1. C₁₄H₁₄Cl₂N₂OZn in P-1, triclinic: r2SCAN+D3(BJ) (remark: doubtful) hole conductivity effective mass (directional harmonic mean) 1.995 mₑ
2. Ti₂PSb in P6₃/mmc, hexagonal, under uniaxial strain of +2% in the [11-20] direction, other dimensions fixed: HSE12s DOS near EF (about ±0.2 eV) 0.293 states/eV per atom, strain energy 4.340 meV atom⁻¹, stress along the uniaxial loading direction (positive for tension) 3.921 GPa
3. ScCuTe2 in R-3m: MACE-MPA-0 (machine-learned potential) mean atomic volume 25 Å³ per atom
4. C₁₂H₁₀Cl₂CdN₂O₄ in P-1, triclinic: vdW-DF3-opt2 electron band mass 5.97 mₑ